DFT results

compound	case	theory	remark	lowest unoccupied level of the slab (after the step, with any gaseous product gone, relative to vacuum) [eV]
Si(111), with one H on each top Si atom	reaction Si-H* + SiCl4 → Si-SiCl3* + HCl (ligand exchange on a hydrogen-ended surface), 1.15 nm² cell	r2SCAN+rVV10	its k-points omit Γ, so the gap may be too wide	-3.94